## 2H-TaS2 [P63/mmc], Sn substituting for S, 1 in 16
HISS results
remark: doubtful: the average over energy may be far from the value at the Fermi level itself, and can even change the other way
density of states within about 0.4 eV of the Fermi energy: 0.319 states/eV per atom

## (100) PdBaGeSi2 surface [#107], film 8.8 angstroms in thickness
r2SCAN meta-GGA results
workfunction: 3.61 eV

## Ni$_8$Ge$_3$Si [Imm2], V$_\text{Ni}^{0}$ center (site 1 of 5), 36 atoms/cell
optB86b-vdW results
density of states within about 0.4 eV of the Fermi energy: 0.553 states/eV per atom

## Nb2Sn3S7Se3 [Cm], sheet, 1 layer
r²SCAN+D3(BJ) results
CBM depth below vacuum: 5.56 eV

## SrCaAg2As2 [P-3m1], (11-20) surface, 4.5 Å film
r2SCAN meta-GGA results
E$_{vac}$ − E$_{VBM}$: 3.63 eV

## CsCuS [Cmcm]
PET-OMat-S (machine-learned potential) results
remark: without LO-TO splitting
highest-frequency Γ mode without LO–TO splitting: 411 cm-1

## BiSbTe [Pnma]
HSE06 hybrid DFT results
computed largest spacing between adjacent energy levels near the Fermi level: 0.264 eV
computed HOMO-LUMO energy gap ΔE$_{HL}$: 0.264 eV

## C40 niobium disilicide [P6$_2$22]
DFT-LDA results
density of states within about 0.2 eV of the Fermi energy: 0.379 states/eV per atom

## RbGeSbBr6 [P312]
HSE06 hybrid DFT results
computed E$_g$^dir: 3.483 eV

## ZrCu$_6$Ga$_6$ [C2/m], V$_\text{Ga}^{0}$ center (site 1 of 3), 26 atoms/cell
BEEF-vdW results
density of states within about 0.4 eV of the Fermi energy: 0.355 states/eV per atom

## Nb$_3$S$_4$ [P6$_3$/m], Pd$_\text{Nb}$ center, sublattice concentration 1/12
GGA-PBEsol results
ΔE$_{sub}$: 2.49 eV

## In$_4$SeS [C2/m]
BLYP results
atomic volume: 33.7 Å³/atom